First-principles data

Crystal  System  Functional  Remark  Result
oxygen vacancy in amorphous Ga–Zn–O (Ga:Zn = 1:1)  site-averaged  HISS + transition-state theory with r²SCAN prefactors  a learned potential made the glass; not checked against measurements  log10 of the vacancy jump rate in Hz at 100 °C, lowest-barrier jump, charge state +2 1.4
oxygen vacancy in amorphous In–La–O (In:La = 5:1)  site-averaged  DD-PBE0 + transition-state theory with r²SCAN prefactors  a learned potential made the glass; not checked against measurements  log10 of the vacancy jump rate in Hz at 400 °C, lowest-barrier jump, charge state +2 9.9
interstitial F in amorphous In-Zn oxide (In:Zn = 1:5)  mean over sites  HSE06 + transition-state theory with r²SCAN prefactors  a learned potential made the glass; not checked against measurements; a lower hop is often missed; one hop doesn't show how mobile it is  log10 of the F hopping rate in s⁻¹ over the lowest barrier, charge state -1, at 100 °C 0.3; log10 of the F hopping rate in s⁻¹ over the lowest barrier, charge state -1, at 250 °C 4.1; log10 of the F hopping rate in s⁻¹ over the lowest barrier, charge state -1, at 400 °C 6.1
an O vacancy holding one H in amorphous In-Ga-Zn oxide (In:Ga:Zn = 2:1:2)  mean over sites  HSE06 (relaxed in HSE06) + transition-state theory with r²SCAN prefactors  a learned potential made the glass; not checked against measurements  lg(k/s⁻¹) for the lowest-barrier H jump from metal to metal at 400 °C in charge state +1 0.2
substitutional F at the O site in a-InGaZnO with In:Ga:Zn = 5:1:6  site-averaged  HSE06 (relaxed in HSE06) + transition-state theory with r²SCAN prefactors  a learned potential made the glass; not checked against measurements; a lower hop is often missed; one hop doesn't show how mobile it is  log10 of the F hopping rate in s⁻¹ over the lowest barrier, charge state +1, at 100 °C -10.9; log10 of the F hopping rate in s⁻¹ over the lowest barrier, charge state +1, at 250 °C -4.1; log10 of the F hopping rate in s⁻¹ over the lowest barrier, charge state +1, at 400 °C -0.4
H_O in a-GaZnO (Ga:Zn = 5:1)  site-averaged  HSE06 (relaxed in HSE06) + transition-state theory with r²SCAN prefactors  a learned potential made the glass; not checked against measurements  lg(k/s⁻¹) for the lowest-barrier H jump from metal to metal at 250 °C in charge state +1 -1.4; lg(k/s⁻¹) for the lowest-barrier H jump from metal to metal at 400 °C in charge state +1 1.8
H_O in a-InSnO (In:Sn = 1:1)  site-averaged  DD-PBE0 + transition-state theory with r²SCAN prefactors  a learned potential made the glass; not checked against measurements  log10(k/s⁻¹) for the lowest-barrier M–H → hydroxyl conversion at 100 °C, q = +1 2.7; log10(k/s⁻¹) for the lowest-barrier M–H → hydroxyl conversion at 250 °C, q = +1 5.7; log10(k/s⁻¹) for the lowest-barrier M–H → hydroxyl conversion at 400 °C, q = +1 7.4
oxygen vacancy (V_O) in amorphous indium tin zinc oxide with In:Sn:Zn = 3:1:2  site-averaged  DD-PBE0 + transition-state theory with r²SCAN prefactors  a learned potential made the glass; not checked against measurements; leaves out hops that are too fast for the theory, which lowers the mean  log10 of the vacancy jump rate in Hz at 250 °C, lowest-barrier jump, charge state +2 6.6; log10 of the vacancy jump rate in Hz at 400 °C, lowest-barrier jump, charge state +2 8.0
H interstitial in amorphous In-W-Zn-O (In:W:Zn = 3:1:2)  site-averaged  DD-PBE0 + transition-state theory with r²SCAN prefactors  a learned potential made the glass; not checked against measurements  log10(k/s⁻¹) for the lowest-barrier M–H → hydroxyl conversion at 100 °C, q = -1 0.6; log10(k/s⁻¹) for the lowest-barrier M–H → hydroxyl conversion at 250 °C, q = -1 4.1; log10(k/s⁻¹) for the lowest-barrier M–H → hydroxyl conversion at 400 °C, q = -1 6.1